Crystal, Symmetry, Case, Method, Remark, Result
Nb3Mo2, I4/mmm, "Ti_Mo, 1 in every 10 substituted", DFT-PBEsol, -, density of states within about 0.4 eV of the Fermi level 0.918 states/eV per atom
BaTiH4, R-3m, "V_Ba[0], 42-site supercell, all Δμ = 0 relative to the elemental phases", DFT-r2SCAN, "doubtful: the cells may differ in a second way, such as a distortion that only some of them made, so their differences needn't come from the stated change", formation energy -3.21 eV
LaCu2Sb2S2O4, I4/mmm, "V_Cu[0], 44-site supercell, all Δμ = 0 relative to the elemental phases", r2SCAN+D3(BJ), -, formation energy 1.12 eV
MnCo3Al2 (101) surface, P4/mmm, film 5.4 angstroms in thickness, DFT-PBEsol, -, density of states within about 0.2 eV of the Fermi level 0.794 states/eV per atom; spin polarisation near the Fermi level -0.94 %; largest spin moment on one atom 3.002 μB
wolframite-type magnesium molybdate, P2/c, "P_O (next to 1 Mg and 2 Mo), doped with 12.5% phosphorus", DFT-r2SCAN, -, lattice constant a 4.612 Å; lattice constant b 6.057 Å; lattice constant c 5.235 Å; mean distance from the doped site to its 3 nearest neighbours 2.223 Å; change in volume per atom 10.81 %
TiRh8, -, "film, in (110) orientation,, ~11 Å thick ({100} of the parent cubic lattice)", DFT-HSE06, -, computed band gap 0.00 eV
HfRhAs, P-62m, -, PET-MAD-S 1.6 (machine-learned potential), -, lowest optical phonon at the zone centre (negative if imaginary) 68.22 cm⁻¹
Pt2Te3, R-3c, "Pb_Pt, 1 in every 12 substituted", DFT-HSE06, -, density of states within about 0.4 eV of the Fermi level 0.419 states/eV per atom
double perovskite Ba2FeWO6, Fm-3m, "Ga_Fe, 1 in every 4 substituted", DFT-r2SCAN, -, lattice constant a 8.097 Å; mean distance from the doped site to its 6 nearest neighbours 2.041 Å; change in volume per atom -0.142 %
Ni2CuAl3, P4/mmm, "(110) surface, 8.2 Å film", DFT-HSE06, -, computed band gap 0.00 eV
Ag7Al3, P-1, -, HSE12s, -, density of states within about 0.4 eV of the Fermi level 0.231 states/eV per atom
Mg2SnZnO4, Pmm2, "Cu_Zn, 1 in every 4 substituted", HSE06+D3(BJ), -, computed gap between filled and empty levels 0.679 eV; net spin moment of the cell 1 μB; largest spin moment on one atom 0.689 μB